Calculated properties

Calculations on YPtAl4Ge2 [R-3m] with DFT-r2SCAN yield a formation energy of -0.7 eV per atom. With DFT-r2SCAN, we obtain for NiPd<sub>3</sub> [I4/mmm] a formation energy of 0.0 eV per atom. Calculations on Am3Bi [P63/mmc] with r2SCAN+rVV10 yield a formation energy of -0.6 eV per atom. With DFT-r2SCAN, we obtain for EuZnOSe [P63mc] a formation energy of -2.0 eV per atom. With DFT-r2SCAN, we obtain for Mg<sub>2</sub>Co<sub>12</sub>P<sub>7</sub> [P-6] a formation energy of -0.5 eV per atom. Calculations on yttrium(II) oxide [Pmmn] with DFT-r2SCAN yield a formation energy of -3.1 eV per atom. With DFT-r2SCAN, we obtain for Y<sub>5</sub>PtZn<sub>4</sub> [P4/mmm] a formation energy of -0.6 eV per atom. Calculations on C<sub>32</sub>H<sub>22</sub>O<sub>2</sub> [P-1] with r2SCAN+rVV10 yield a formation energy of 0.0 eV per atom.